{"formula": "Cu", "sg": "Fm-3m", "case": "interstitial carbon atom paired with a substitutional sulfur atom on the copper site, supercell: 108 sites, separation: 3.43 Å, shared host neighbors: none, Cu neighbors of C: 6", "xc": "PBEsol on rescaled r2SCAN geometries", "remark": "not checked against measurements", "binding energy (positive for attraction) [eV]": 0.065}